Simulation summary

formula; symmetry; system; method; remark; result; experimental value
orthorhombic Cd3Mg; No. 59; -; PET-MAD-S 1.6 (machine-learned potential); -; formation energy from the elements -0.06 eV atom⁻¹; Cd3Mg (P63/mmc): formation enthalpy -20.8 kJ/mol, or -0.0538 eV/atom (298 K)
Au2HgGeS4; I-42m; -; HSE06; -; calculated band gap 0.26 eV; -
Ag2TiCl6; R-3; -; r2SCAN+D3(BJ); -; θ_D^el 175.2 K; -
tetragonal Au8Fe; No. 139; -; LDA; -; "DOS within ~0.2 eV of E_F 0.764 states/eV per atom; spin polarization P close to the Fermi level -64.41 %; maximum site-projected spin moment 2.933 μ_B"; -
MoRuCo; Amm2; +0.5% biaxial strain in the (001) plane; r2SCAN; -; V/N 13.1 Å^3/atom; -
rhombohedral IrNb7; No. 166; -; PBEsol; -; "DOS within ~0.4 eV of E_F 0.810 states/eV per atom; G_Hill 75.84 GPa; E_VRH 202.7 GPa; elastic tensor component C11 303.9 GPa; elastic tensor component C12 152.8 GPa; elastic tensor component C13 161.8 GPa"; -
monoclinic TiWPb2O6; No. 12; -; HSE06; -; lowest zone-center optical phonon frequency (negative if imaginary) 30.51 1/cm; -
SrO; Pm-3m; at 15 GPa; TASK; -; calculated lowest direct bandgap 4.222 eV; SrO (NaCl type, Fm-3m) at ambient pressure: smallest direct gap 5.79 eV (single crystal, 2 K, direct gap at X point)
monoclinic KHF2; No. 12; using the TlHF2 cell parameters; LDA; -; θ_D^el 282.1 K; -
BeCd3Zn6S10; Pm; -; PET-MAD-S 1.6+D3(BJ) (machine-learned potential); -; bulk modulus 73 GPa; -
orthorhombic PdPtGe2; No. 31; (001) plane strained biaxially by +0.75%; LAK; -; DOS within ~0.2 eV of E_F 0.238 states/eV per atom; -
monoclinic Bi2Sr2O2Se3; No. 12; (001) plane strained biaxially by +3%; HSE06; -; "calculated lowest direct bandgap 1.723 eV; E(ε) − E(0) 11.41 meV atom⁻¹; average in-plane normal stress (+ tensile, − compressive) 2.223 GPa"; -
cubic Mo5V3; No. 229; -; r2SCAN+rVV10; -; V/N 14.6 Å^3/atom; -
Mo2CoPtAl8; R3; -1.5% biaxial strain in the (10-10) plane; PET-OMat-S (machine-learned potential); -; "E(ε) − E(0) 6.227 meV atom⁻¹; average in-plane normal stress (+ tensile, − compressive) -4.442 GPa"; -
orthorhombic CoC4N2H4I2; No. 65; -; HSE06; doubtful: it includes the strain energy of another functional's geometry; formation energy from the elements -0.13 eV atom⁻¹; -
Mg4Sn3S7; Imm2; -; HSE06; -; "lattice parameter a 3.802 Å; cell length b 5.548 Å; unit cell dimension c 27.75 Å; D_calc 3.845 g/cc; average nearest-neighbour interatomic distance 2.628 Å; shortest Mg nearest-neighbour distance 2.533 Å"; -
Ti3NiS6; R-3; +1.6% biaxial strain in the (0001) plane, other dimensions held; BEEF-vdW; -; calculated band gap 0.00 eV; unstrained Ni0.3333TiS2 (alloy): band gap 0 eV (a metal, no gap)
tetragonal CrTa8; No. 139; -; PET-OMat-S (machine-learned potential); -; lowest zone-center optical phonon frequency (negative if imaginary) 69.63 1/cm; -
VPt3; I4/mmm; on the lattice of VAg3; HISS; -; "DOS within ~0.2 eV of E_F 0.529 states/eV per atom; spin polarization P close to the Fermi level 56.98 %; maximum site-projected spin moment 2.273 μ_B"; unstrained VPt3 (phase not stated): ordered moment 1 μB (for V, 1.7 K, atomically ordered)
tetragonal Pb2ZnTi; No. 123; -; HSE06; -; V/N 22.0 Å^3/atom; -
CmCl3; P63/m; +2.4% shear strain between [11-20] and [1-100]; r2SCAN; -; "maximum site-projected spin moment 6.775 μ_B; E(ε) − E(0) 0.762 meV atom⁻¹; τ_shear 0.405 GPa"; -
rhombohedral CuLaO3; No. 167; -; v2-sregTM; -; DOS within ~0.4 eV of E_F 0.258 states/eV per atom; -
monoclinic Sn3SiS4Se4; No. 10; -; HSE06+D3(BJ); -; calculated band gap 1.37 eV; -
monoclinic Be2Ge2P3Sb; No. 5; -; HSE06; -; V/N 19.1 Å^3/atom; -
trigonal Ge4Si5C3; No. 156; (0001) plane strained biaxially by +0.8%; r2SCAN-L; -; DOS within ~0.4 eV of E_F 0.097 states/eV per atom; -
cubic Co3Zr; No. 221; -; EAM (force field); -; "G_Hill 65.43 GPa; E_VRH 173.9 GPa; elastic tensor component C11 221.0 GPa; elastic tensor component C12 143.8 GPa; elastic tensor component C44 93.13 GPa; Hill-averaged Poisson ratio 0.329"; -
Cu3Au-type Cu3Pt; -; +3% uniaxial strain parallel to [110]; r2SCAN+SOC; -; calculated band gap 0.00 eV; unstrained Cu3Pt (ordered L1_2, Pm-3m): band gap 0 eV (metallic, no gap)
orthorhombic SnSiO4; No. 47; -; PBEsol; -; calculated band gap 1.71 eV; -
alpha-V2O5; -; +1.5% [001]/[010] shear strain; LDA; -; electron effective mass m* 2.53 m0; -
cubic Be3MgSe4; No. 215; +3% biaxial strain in (001), no Poisson relaxation; PBEsol; -; "directionally averaged hole effective mass (harmonic mean) 0.467 m0; E(ε) − E(0) 15.40 meV atom⁻¹; average in-plane normal stress (+ tensile, − compressive) 4.134 GPa"; -
orthorhombic Ni3Co4Pt; No. 25; -; HISS; doubtful: the cells may be in different spin or electronic states, so their differences needn't come from the stated change; "DOS within ~0.2 eV of E_F 0.274 states/eV per atom; spin polarization P close to the Fermi level -23.18 %; maximum site-projected spin moment 2.291 μ_B"; -
trigonal BaB2O3F2; No. 157; -; HSE06+BSE; -; "lowest direct exciton binding energy 1.131 eV; n_BSE(589 nm) 1.742"; -